When the (10-11) surface of GdTlZn (P63/mmc) (outermost layer a half-occupied layer of Gd, subsurface Zn) is calculated with r2SCAN, the tensile surface stress τ averaged over in-plane directions is 0.7 N/m.
We ran r2SCAN on the (110) surface of Ga5Y3 (Pnma) (outermost layer Ga, subsurface a half-occupied layer of Ga, Ga and YGa) and found that its tensile surface stress τ averaged over in-plane directions is 1.0 N/m.
When the (110) surface of Th3Si2 (P4/mbm) (ending in half a plane of Th over Th) is calculated with r2SCAN, the tensile surface stress τ averaged over in-plane directions is 1.6 N/m.
We ran r2SCAN on the (001) surface of N2SrV (P21/c) (outermost layer Sr, subsurface N) and found that its tensile surface stress τ averaged over in-plane directions is -0.1 N/m.
When the (001) surface of DyCd3 (Cmcm) (ending in DyCd3 over DyCd3) is calculated with r2SCAN, the tensile surface stress τ averaged over in-plane directions is 1.8 N/m.
We ran r2SCAN on the (100) surface of FeNiP6 (C2/m) (outermost layer P, subsurface 2 P) and found that its tensile surface stress τ averaged over in-plane directions is -0.4 N/m.
We ran r2SCAN+rVV10 on the (101) surface of indium monofluoride (P4/nmm) (outermost layer F, subsurface In) and found that its tensile surface stress τ averaged over in-plane directions is 0.0 N/m.
We ran r2SCAN on the (31-2) surface of La2N4Sr3 (C2/m) (outermost layer La, subsurface Sr3N4) and found that its tensile surface stress τ averaged over in-plane directions is 1.8 N/m.
We ran r2SCAN on the (0001) surface of indium triphosphide (R-3m) (outermost layer In, subsurface 3 P) and found that its tensile surface stress τ averaged over in-plane directions is 0.4 N/m.
We ran r2SCAN on the (01-12) surface of Al2Ca3Pt7 (R-3m) (outermost layer Pt2Al, subsurface Ca) and found that its tensile surface stress τ averaged over in-plane directions is 1.7 N/m.
We ran r2SCAN+rVV10 on the (100) surface of AlCs3Te3 (P21/c) (outermost layer Cs, subsurface CsTe) and found that its tensile surface stress τ averaged over in-plane directions is 0.1 N/m.
When the (101) surface of Ca5Sr4 (I4/mmm) (outermost layer SrCa2, subsurface Sr2Ca) is calculated with r2SCAN, the tensile surface stress τ averaged over in-plane directions is 0.1 N/m.
When the (100) surface of Sr2Mn2SnO8 (C2/m) (ending in Sr over 4 O) is calculated with r2SCAN+U, the tensile surface stress τ averaged over in-plane directions is -0.3 N/m.
We ran r2SCAN on the (100) surface of C5Sc4 (Pbam) (outermost layer Sc, subsurface C) and found that its tensile surface stress τ averaged over in-plane directions is -0.7 N/m.
We ran r2SCAN+rVV10 on the (01-12) surface of Ba4O3 (R-3m) (ending in Ba over half a plane of O, Ba and O) and found that its tensile surface stress τ averaged over in-plane directions is 1.0 N/m.
When the (10-11) surface of delafossite O2PdRh (outermost layer a half-occupied layer of Pd, subsurface O) is calculated with r2SCAN, the tensile surface stress τ averaged over in-plane directions is 1.2 N/m.
When the (011) surface of SrAg2SiSe4 (I222) (ending in half a plane of Sr over Se) is calculated with r2SCAN+rVV10, the tensile surface stress τ averaged over in-plane directions is 0.3 N/m.
We ran r2SCAN on the (10-11) surface of PtAgB (R-3m) (ending in Ag over B) and found that its tensile surface stress τ averaged over in-plane directions is 1.2 N/m.
When the (100) surface of dysprosium antimonide (Fm-3m) (outermost layer DySb, subsurface DySb) is calculated with r2SCAN+rVV10, the tensile surface stress τ averaged over in-plane directions is 1.1 N/m.
When the (0001) surface of NiAs-type chromium(II) selenide (P63/mmc) (outermost layer a half-occupied layer of Se, subsurface Cr) is calculated with r2SCAN, the tensile surface stress τ averaged over in-plane directions is 0.5 N/m.
We ran r2SCAN on the (001) surface of Nb5Ni4P4 (I4/m) (outermost layer Nb5Ni4P4, subsurface Nb5Ni4P4) and found that its tensile surface stress τ averaged over in-plane directions is 2.6 N/m.
We ran r2SCAN on the (010) surface of La4N2S3 (Pnnm) (outermost layer S, subsurface La) and found that its tensile surface stress τ averaged over in-plane directions is 0.1 N/m.
We ran r2SCAN on the (101) surface of YB (Pnma) (ending in 2 Y over Y) and found that its tensile surface stress τ averaged over in-plane directions is 2.0 N/m.
We ran r2SCAN on the (001) surface of MoNa2O8PY (Ibca) (outermost layer 2 O, subsurface Mo) and found that its tensile surface stress τ averaged over in-plane directions is 0.0 N/m.